Calculated properties

According to SevenNet-l3i5 (machine-learned potential), V3Mn3Sn2 in Amm2 has a bulk modulus of 144 GPa.

At the DFT (PBE) level, CoNiGeSi in Pmn2_1 (uniaxial [100] strain of -2.25%, laterally clamped) shows a density of states within about 0.2 eV of the Fermi level of 0.370 states/eV per atom.

According to DFT (PBE), ordered Sc0.5Ga0.5N in R-3m (remark: without LO-TO splitting) has a top optical phonon of 621 cm⁻¹.

At the optB88-vdW level, WS2 in P6_3/mmc (under biaxial strain of +3.6% in the (0001) plane, other dimensions fixed) shows a lowest optical phonon at the zone centre (negative if imaginary) of 24.77 cm⁻¹.